RhCp(CO)2 adsorbed on Al/Rh-terminated RhAl(110) was studied in optB88-vdW//rev-vdW-DF2 (remark: the same calculation in rev-vdW-DF2 missed its lab check on binding energies), where its harmonic free energy of adsorption at 10 Pa (200 °C) equals -1.14 eV, its harmonic free energy of adsorption at 10 Pa (300 °C) equals -0.85 eV and its harmonic free energy of adsorption at 10 Pa (400 °C) equals -0.56 eV. CoI2 adsorbed on Co(0001) was studied in optB88-vdW//rev-vdW-DF2 (remark: the same calculation in rev-vdW-DF2 missed its lab check on binding energies), where its harmonic free energy of adsorption at 10 Pa (200 °C) equals -2.71 eV, its harmonic free energy of adsorption at 10 Pa (300 °C) equals -2.44 eV and its harmonic free energy of adsorption at 10 Pa (400 °C) equals -2.17 eV. Within optB88-vdW//rev-vdW-DF2, surface-bound WCl3 on silicon-terminated tetragonal WSi2(112) (remark: the same calculation in rev-vdW-DF2 missed its lab check on binding energies) is found to have a harmonic free energy of adsorption at 10 Pa (200 °C) of -3.69 eV, a harmonic free energy of adsorption at 10 Pa (300 °C) of -3.41 eV and a harmonic free energy of adsorption at 10 Pa (400 °C) of -3.12 eV. Within r2SCAN+rVV10//rev-vdW-DF2, SiCl3OH adsorbed on Si-terminated hexagonal MoSi2(10-11) (remark: the same calculation in rev-vdW-DF2 missed its lab check on binding energies) is found to have a harmonic free energy of adsorption at 10 Pa (200 °C) of 0.70 eV, a harmonic free energy of adsorption at 10 Pa (300 °C) of 0.95 eV and a harmonic free energy of adsorption at 10 Pa (400 °C) of 1.20 eV. CH3 adsorbed on Al/Ir-terminated IrAl(110) was studied in optB88-vdW//rev-vdW-DF2 (remark: the same calculation in rev-vdW-DF2 missed its lab check on binding energies), where its harmonic free energy of adsorption at 10 Pa (200 °C) equals -0.81 eV, its harmonic free energy of adsorption at 10 Pa (300 °C) equals -0.59 eV and its harmonic free energy of adsorption at 10 Pa (400 °C) equals -0.37 eV. Within optB88-vdW//rev-vdW-DF2, CO adsorbate on the aluminum-terminated (001) face of θ-CuAl2 (remark: the same calculation in rev-vdW-DF2 missed its lab check on binding energies) is found to have a harmonic free energy of adsorption at 10 Pa (200 °C) of 0.35 eV, a harmonic free energy of adsorption at 10 Pa (300 °C) of 0.61 eV and a harmonic free energy of adsorption at 10 Pa (400 °C) of 0.86 eV. atomic I adsorbed on Si-terminated ZrSi2(021) (axes c < a < b) was studied in r2SCAN+rVV10//rev-vdW-DF2 (remark: the same calculation in rev-vdW-DF2 missed its lab check on binding energies), where its harmonic free energy of adsorption at 10 Pa (200 °C) equals -2.11 eV, its harmonic free energy of adsorption at 10 Pa (300 °C) equals -1.90 eV and its harmonic free energy of adsorption at 10 Pa (400 °C) equals -1.69 eV. Within r2SCAN+rVV10//rev-vdW-DF2, Br(ads) on Mo(110) (remark: the same calculation in rev-vdW-DF2 missed its lab check on binding energies) is found to have a harmonic free energy of adsorption at 10 Pa (200 °C) of -3.22 eV, a harmonic free energy of adsorption at 10 Pa (300 °C) of -3.01 eV and a harmonic free energy of adsorption at 10 Pa (400 °C) of -2.81 eV. Within rev-vdW-DF2, MoH2Cp2 adsorbed on Si-terminated Mo5Si3(110) (remark: this method missed its lab check on binding energies) is found to have a harmonic free energy of adsorption at 10 Pa (200 °C) of -0.19 eV, a harmonic free energy of adsorption at 10 Pa (300 °C) of 0.09 eV and a harmonic free energy of adsorption at 10 Pa (400 °C) of 0.37 eV. Within optB88-vdW//rev-vdW-DF2, H2 adsorbed on Hf/N-terminated HfN(100) (remark: the same calculation in rev-vdW-DF2 missed its lab check on binding energies; the program warned about an electronic state) is found to have a harmonic free energy of adsorption at 10 Pa (200 °C) of 0.71 eV, a harmonic free energy of adsorption at 10 Pa (300 °C) of 0.88 eV and a harmonic free energy of adsorption at 10 Pa (400 °C) of 1.05 eV. Within optB88-vdW//rev-vdW-DF2, cyclo[C(CH2CH3)(SiI3)CHCHCHCH]* on Si-terminated NiSi2(111) (remark: the same calculation in rev-vdW-DF2 missed its lab check on binding energies) is found to have a harmonic free energy of adsorption at 10 Pa (200 °C) of 0.36 eV, a harmonic free energy of adsorption at 10 Pa (300 °C) of 0.69 eV and a harmonic free energy of adsorption at 10 Pa (400 °C) of 1.01 eV. Within rev-vdW-DF2, AlH2(iPr-amd) adsorbed on Cu(111) (iPr-amd: N,N'-diisopropylacetamidinate) (remark: this method missed its lab check on binding energies; some starts fell apart, so it may be short-lived) is found to have a harmonic free energy of adsorption at 10 Pa (200 °C) of -0.39 eV, a harmonic free energy of adsorption at 10 Pa (300 °C) of -0.10 eV and a harmonic free energy of adsorption at 10 Pa (400 °C) of 0.17 eV. atomic Cl adsorbed on Ru/Si-terminated CsCl-type RuSi(110) was studied in optB88-vdW//rev-vdW-DF2 (remark: the same calculation in rev-vdW-DF2 missed its lab check on binding energies), where its harmonic free energy of adsorption at 10 Pa (200 °C) equals -2.03 eV, its harmonic free energy of adsorption at 10 Pa (300 °C) equals -1.83 eV and its harmonic free energy of adsorption at 10 Pa (400 °C) equals -1.64 eV. CH3N(CH3)CH2C(CH3)O adsorbed on Ni/Si-terminated NiSi(010) (axes b < a < c) was studied in RPBE//rev-vdW-DF2 (remark: the same calculation in rev-vdW-DF2 missed its lab check on binding energies), where its harmonic free energy of adsorption at 10 Pa (200 °C) equals 0.50 eV, its harmonic free energy of adsorption at 10 Pa (300 °C) equals 0.84 eV and its harmonic free energy of adsorption at 10 Pa (400 °C) equals 1.17 eV. surface-bound Si(CH3)3(N(C(CH3)(NCH3))(CH3)) on a (111)-oriented iridium substrate was studied in rev-vdW-DF2 (remark: this method missed its lab check on binding energies), where its harmonic free energy of adsorption at 10 Pa (200 °C) equals -0.20 eV, its harmonic free energy of adsorption at 10 Pa (300 °C) equals 0.17 eV and its harmonic free energy of adsorption at 10 Pa (400 °C) equals 0.54 eV. Within r2SCAN+rVV10//rev-vdW-DF2, Ti(N(CH3)2)2Cl2 adsorbed on Al-terminated γ-TiAl(110) (remark: the same calculation in rev-vdW-DF2 missed its lab check on binding energies; the slab's lower magnetic state isn't used) is found to have a harmonic free energy of adsorption at 10 Pa (200 °C) of -0.72 eV, a harmonic free energy of adsorption at 10 Pa (300 °C) of -0.36 eV and a harmonic free energy of adsorption at 10 Pa (400 °C) of -0.01 eV. Within optB88-vdW//rev-vdW-DF2, NbI3 adsorbed on the Si-terminated NbSi2(10-12) surface (remark: the same calculation in rev-vdW-DF2 missed its lab check on binding energies; the surface itself rearranges) is found to have a harmonic free energy of adsorption at 10 Pa (200 °C) of -3.40 eV, a harmonic free energy of adsorption at 10 Pa (300 °C) of -3.09 eV and a harmonic free energy of adsorption at 10 Pa (400 °C) of -2.79 eV. CH3CH(CH3)CH3 adsorbed on the Al/Co termination of CoAl(110) was studied in rev-vdW-DF2 (remark: this method missed its lab check on binding energies), where its harmonic free energy of adsorption at 10 Pa (200 °C) equals 0.64 eV, its harmonic free energy of adsorption at 10 Pa (300 °C) equals 0.86 eV and its harmonic free energy of adsorption at 10 Pa (400 °C) equals 1.09 eV. SiCl2 adsorbed on Si-terminated MnP-type RhSi(011) (axes b < a < c) was studied in rev-vdW-DF2 (remark: this method missed its lab check on binding energies), where its harmonic free energy of adsorption at 10 Pa (200 °C) equals -1.39 eV, its harmonic free energy of adsorption at 10 Pa (300 °C) equals -1.14 eV and its harmonic free energy of adsorption at 10 Pa (400 °C) equals -0.88 eV. Within optB88-vdW//rev-vdW-DF2, HF adsorbed on the Al-terminated RuAl(100) surface (remark: the same calculation in rev-vdW-DF2 missed its lab check on binding energies; some starts fell apart, so it may be short-lived) is found to have a harmonic free energy of adsorption at 10 Pa (200 °C) of 0.62 eV, a harmonic free energy of adsorption at 10 Pa (300 °C) of 0.82 eV and a harmonic free energy of adsorption at 10 Pa (400 °C) of 1.01 eV. Within RPBE//rev-vdW-DF2, H2O adsorbed on the Rh (211) facet (remark: the same calculation in rev-vdW-DF2 missed its lab check on binding energies) is found to have a harmonic free energy of adsorption at 10 Pa (200 °C) of 0.80 eV, a harmonic free energy of adsorption at 10 Pa (300 °C) of 1.00 eV and a harmonic free energy of adsorption at 10 Pa (400 °C) of 1.20 eV. HCl adsorbed on the Si-terminated CoSi2(111) surface was studied in r2SCAN+rVV10//rev-vdW-DF2 (remark: the same calculation in rev-vdW-DF2 missed its lab check on binding energies), where its harmonic free energy of adsorption at 10 Pa (200 °C) equals 0.74 eV, its harmonic free energy of adsorption at 10 Pa (300 °C) equals 0.93 eV and its harmonic free energy of adsorption at 10 Pa (400 °C) equals 1.12 eV. adsorbed cyclo-CH(SiH3)CHCHCHCH on the Si-terminated (210) surface of TiSi (indexed with b < c < a) was studied in r2SCAN+rVV10//rev-vdW-DF2 (remark: the same calculation in rev-vdW-DF2 missed its lab check on binding energies), where its harmonic free energy of adsorption at 10 Pa (200 °C) equals -0.36 eV, its harmonic free energy of adsorption at 10 Pa (300 °C) equals -0.07 eV and its harmonic free energy of adsorption at 10 Pa (400 °C) equals 0.22 eV. Within rev-vdW-DF2, Si3H8 adsorbed on the Si-terminated Mo3Si(110) surface (remark: this method missed its lab check on binding energies) is found to have a harmonic free energy of adsorption at 10 Pa (200 °C) of -0.71 eV, a harmonic free energy of adsorption at 10 Pa (300 °C) of -0.41 eV and a harmonic free energy of adsorption at 10 Pa (400 °C) of -0.10 eV. Within RPBE//rev-vdW-DF2, AlH(CH3)2 adsorbed on the Al-terminated Al3Ta(110) surface (remark: the same calculation in rev-vdW-DF2 missed its lab check on binding energies) is found to have a harmonic free energy of adsorption at 10 Pa (200 °C) of 0.41 eV, a harmonic free energy of adsorption at 10 Pa (300 °C) of 0.69 eV and a harmonic free energy of adsorption at 10 Pa (400 °C) of 0.97 eV. CH3CH(CH3)NCCHNC(CH3)CH3 adsorbed on the Co/Si termination of CoSi(100) was studied in optB88-vdW//rev-vdW-DF2 (remark: the same calculation in rev-vdW-DF2 missed its lab check on binding energies), where its harmonic free energy of adsorption at 10 Pa (200 °C) equals -1.82 eV, its harmonic free energy of adsorption at 10 Pa (300 °C) equals -1.46 eV and its harmonic free energy of adsorption at 10 Pa (400 °C) equals -1.11 eV. SiHF3 adsorbed on Si-terminated IrSi(011) (axes b < a < c) was studied in optB88-vdW//rev-vdW-DF2 (remark: the same calculation in rev-vdW-DF2 missed its lab check on binding energies), where its harmonic free energy of adsorption at 10 Pa (200 °C) equals 0.79 eV, its harmonic free energy of adsorption at 10 Pa (300 °C) equals 1.00 eV and its harmonic free energy of adsorption at 10 Pa (400 °C) equals 1.21 eV. TaI4 adsorbed on Si-terminated TaSi2(10-12) was studied in RPBE//rev-vdW-DF2 (remark: the same calculation in rev-vdW-DF2 missed its lab check on binding energies), where its harmonic free energy of adsorption at 10 Pa (200 °C) equals -0.49 eV, its harmonic free energy of adsorption at 10 Pa (300 °C) equals -0.20 eV and its harmonic free energy of adsorption at 10 Pa (400 °C) equals 0.09 eV. Within RPBE//rev-vdW-DF2, TaF5 adsorbed on the nitrogen-terminated (10-11) face of epsilon-phase TaN (remark: the same calculation in rev-vdW-DF2 missed its lab check on binding energies; some starts fell apart, so it may be short-lived) is found to have a harmonic free energy of adsorption at 10 Pa (200 °C) of -0.61 eV, a harmonic free energy of adsorption at 10 Pa (300 °C) of -0.32 eV and a harmonic free energy of adsorption at 10 Pa (400 °C) of -0.04 eV. Within r2SCAN+rVV10//rev-vdW-DF2, CH3N(CH3)CH2C(CH3)O adsorbed on the Al/Ni termination of NiAl(110) (remark: the same calculation in rev-vdW-DF2 missed its lab check on binding energies) is found to have a harmonic free energy of adsorption at 10 Pa (200 °C) of -0.15 eV, a harmonic free energy of adsorption at 10 Pa (300 °C) of 0.18 eV and a harmonic free energy of adsorption at 10 Pa (400 °C) of 0.50 eV. Within rev-vdW-DF2, Cl* on Si/Ti-terminated Ti5Si3(0001) (remark: this method missed its lab check on binding energies; the program warned about an electronic state) is found to have a harmonic free energy of adsorption at 10 Pa (200 °C) of -4.07 eV, a harmonic free energy of adsorption at 10 Pa (300 °C) of -3.86 eV and a harmonic free energy of adsorption at 10 Pa (400 °C) of -3.64 eV. Sc(Me-amd)Cp2 adsorbed on Al/Sc-terminated Al3Sc(111) (Me-amd: N,N'-dimethylacetamidinate) was studied in optB88-vdW//rev-vdW-DF2 (remark: the same calculation in rev-vdW-DF2 missed its lab check on binding energies), where its harmonic free energy of adsorption at 10 Pa (200 °C) equals 0.22 eV, its harmonic free energy of adsorption at 10 Pa (300 °C) equals 0.53 eV and its harmonic free energy of adsorption at 10 Pa (400 °C) equals 0.83 eV.